Simulation summary

At the hybrid DFT (HSE06) level, WTi2C2Si (P63/mmc) shows an energy of formation of -0.64 eV per atom.
At the WC level, CuAg3 (Pm-3m) shows a volume of 15.6 Å³ per atom.
At the revPBE0 level, Ba3Au2Zn2As4 (P-3m1) shows a volume of 26.8 Å³ per atom.
At the DFT (PBEsol) level, ordered Na0.5Li0.5BeP (P-3m1) shows a mean electron mass of 0.40 electron masses.
According to hybrid DFT (HSE06), MgRhCuGa (F-43m) has a lowest optical phonon at the zone centre (negative if imaginary) of 120.8 cm⁻¹.
According to DFT (PBEsol), Ti3MoN4 (P-6m2) has an energy of formation of -1.42 eV per atom.
According to PET-OMat-S (machine-learned potential), HfTiWSn (P4mm) has a bulk modulus of 136 GPa.
According to optB88-vdW, ordered Ta0.25Nb1.75Pt (I4mm) (remark: doubtful: it includes the strain energy of another functional's geometry) has an energy of formation of -0.39 eV per atom.
According to PET-MAD-S 1.6+D3(BJ) (machine-learned potential), ordered Hf0.5Ti0.5SnC2 (P3m1) has an elastic constant C44 of 45.21 GPa, a Poisson's ratio (Hill average) of 0.323, a longitudinal speed of sound in a polycrystal of 5.775 km/s, a transverse speed of sound in a polycrystal of 2.956 km/s and an elastic Debye temperature of 398.6 K.
At the hybrid DFT (HSE06) level, Hf3Fe2Ni (P4/mmm) (+3% uniaxial strain along [100]) (remark: without LO-TO splitting) shows a top optical phonon of 245 cm⁻¹.
According to PBEsol+DMFT, LaPdMnGe2 (I-4m2) (+2% biaxial strain in the (110) plane, other dimensions held) has a largest lasting moment of a d shell in the paramagnet of 3.600 μB and a largest instantaneous moment of a d shell of 3.738 μB.
At the DFT (r2SCAN) level, WAlO4 (Cmmm) (-4.5% uniaxial strain along [001]) shows a longest distance from O to its first shell of neighbours of 1.988 Å and a mean transverse strain of 1.179 %.
According to DFT (PBEsol), ordered Mg0.5Zn0.5Sc2O4 (R3m) has a mean electron mass of 1.03 electron masses.
According to PET-MAD-S 1.6 (machine-learned potential), GaAl2N2Sb (Cm) has a lowest optical phonon at the zone centre (negative if imaginary) of 109.7 cm⁻¹.
According to mBJ, Ag2SnSeSTe (Cc) has a mean electron mass of 0.15 electron masses.
At the PET-OMAD-S (machine-learned potential) level, TaNb2VN4 (Pmm2) shows a shear modulus (Hill average) of 203.9 GPa, a Young's modulus (Hill average) of 500.0 GPa, a Poisson's ratio (Hill average) of 0.226, a longitudinal speed of sound in a polycrystal of 7.704 km/s, a transverse speed of sound in a polycrystal of 4.584 km/s and an elastic Debye temperature of 698.3 K.
At the PET-OMat-S (machine-learned potential) level, TiNbRu3Ga (Amm2) (+3% uniaxial strain along [001], other dimensions held) shows a lowest optical phonon at the zone centre (negative if imaginary) of 110.0 cm⁻¹.
According to WC, β-PtO2 (Pnnm) (-3% uniaxial strain along [001]) has an energy relative to the unstrained cell of 10.55 meV/atom and a uniaxial stress, positive in tension of -10.39 GPa.
According to revTPSS, Si2Ge3C (Imm2) has a density of states within about 0.4 eV of the Fermi level of 0.058 states/eV per atom.
At the AM05 level, Cs3KAu2Bi2 (Pm) shows a volume of 42.2 Å³ per atom.
At the DFT (LDA) level, B19 TiPd (Pmma) shows a density of states within about 0.2 eV of the Fermi level of 1.160 states/eV per atom and a mean Fermi velocity of 3.012 10⁵ m/s.
According to HSE06+D3(BJ), SnGeSe4 (C2/m) has a calculated band gap of 0.81 eV.
According to SevenNet-l3i5 (machine-learned potential), In4AlN2As3 (R3m) has an elastic constant C44 of 17.91 GPa, a Poisson's ratio (Hill average) of 0.353, a Vickers hardness (empirical estimate) of 3.187 GPa, a longitudinal speed of sound in a polycrystal of 4.117 km/s, a transverse speed of sound in a polycrystal of 1.961 km/s and an elastic Debye temperature of 233.1 K.
At the MACE-MPA-0 (machine-learned potential) level, Ru2AlSi2 (P-3m1) shows a volume of 14.8 Å³ per atom.
According to PBEsol0, Bi2O2S (P-3m1) has a calculated band gap of 2.93 eV.
According to DFT (r2SCAN), ordered Ta0.5Nb0.5As (Pc) has a density of 10.06 g/cm³, a mean distance to the nearest neighbour of 2.616 Å, a lattice constant a of 4.879 Å, a lattice constant b of 4.879 Å, a lattice constant c of 6.359 Å and a β of the conventional cell of 112.6 °.
According to SCAN, Pb3SnSeTe3 (P4/mmm) (+3% biaxial strain in the (001) plane, other dimensions held) has an energy relative to the unstrained cell of 21.23 meV/atom and a mean in-plane stress, positive in tension of 3.160 GPa.
At the PBEsol+D3 level, ordered In0.75Al0.25P0.75As0.25 (Pmm2) shows a calculated band gap of 0.88 eV.
At the DFT (r2SCAN) level, CaMgIn (P4/nmm) shows a lattice constant a of 4.487 Å, a lattice constant c of 8.300 Å, a density of 3.561 g/cm³, a mean distance to the nearest neighbour of 3.113 Å, a shortest distance from Ca to its first shell of neighbours of 3.286 Å and a longest distance from Ca to its first shell of neighbours of 4.057 Å.
At the hybrid DFT (HSE06) level, KSeO2F (P21/m) shows a volume of 19.4 Å³ per atom.
According to DFT (PBEsol), Pd3In (Pm-3m) (-1.5% biaxial strain in the (111) plane) has a density of states within about 0.2 eV of the Fermi level of 0.806 states/eV per atom, a mean Fermi velocity of 3.590 10⁵ m/s, an energy relative to the unstrained cell of 6.810 meV/atom and a mean in-plane stress, positive in tension of -4.836 GPa.
According to r2SCAN+D3(BJ), InSiTe2S (C2) has a volume of 28.3 Å³ per atom.